1. B20 NiSi, neutral v_{Si}, cell size N_atoms = 32: WC average DOS within approximately ±0.4 eV of the Fermi level 0.337 states/eV per atom
2. In3PSb2 [Imm2], (010) surface, 13.4 Å film: DFT-LDA ionization potential (IP) 4.68 eV
3. HfSnTe₃S [Pm]: r2SCAN+D3(BJ) average DOS within approximately ±0.4 eV of the Fermi level 0.248 states/eV per atom
4. lutetium scandium tantalum oxide (LuScTa₂O₈) [Cm]: HSEsol (remark: doubtful: it includes the strain energy of another functional's geometry) mixing energy relative to LuTaO₄ and ScTaO₄ in the C2/m structure 9.354 meV per atom
5. rammelsbergite (NiAs₂): DFT (PBEsol) E_form -0.28 eV atom⁻¹
6. Ti4Ru2C3N3 [Pm]: DFT (PBE) average volume per atom 10.1 Å3/atom
7. TiPtSi2 [Pmn21], (100) surface, 3.6 Å film: DFT (PBE) (remark: doubtful: the gap is so narrow that the bands may be crossed or inverted) theoretical smallest direct gap 0.087 eV
8. magnesium cadmium chloride (MgCdCl₄) [C2/m], two-dimensional (2D) nanosheet, 1L: HSE06@PBE theoretical smallest direct gap 5.612 eV